formula	case	functional	remark	ΔE_seg,FS from interstitial bulk W, minimum-energy site on either fracture surface, negative if bound [eV]
N at the Σ5 (310)[001] symmetric tilt grain boundary in bcc W	one solute atom per 0.79 nm²	r2SCAN meta-GGA	not checked against measurements	-3.97